Task: estimate the r2SCAN on r2SCAN+rVV10 geometries result for a free-standing (111) slab of polar orthorhombic (Pca21) ZrO2 with 6 cation layers (P ∥ c, 1 OH⁻ (positive face) and 1 H⁺ (negative face) per 46 Å² cell, with 2 Al in place of Zr and 1 missing O, dopants in the −P face's outermost cation layer) (remark: the same calculation in r2SCAN+rVV10 missed its lab check; includes a lasting rearrangement of the host).
Answer: ΔE_seg vs. mid-slab site (< 0 if segregation is favored) -0.586 eV per Al

Q: What does r2SCAN on r2SCAN+rVV10 geometries give for a slab model of the antipolar orthorhombic Pbca HfO2 (001) surface (free-standing, 6 cation layers) (indexed to lattice parameters 10.0, 5.2 and 5.0 Å, clean slab, each 52 Å² surface cell containing 1 O vacancy and 2 Al on outermost-layer Hf sites) (remark: the same calculation in r2SCAN+rVV10 missed its lab check; the doped film is only metastable with the dopants in the middle)?
A: The ΔE_seg vs. mid-slab site (< 0 if segregation is favored) is -1.291 eV per Al.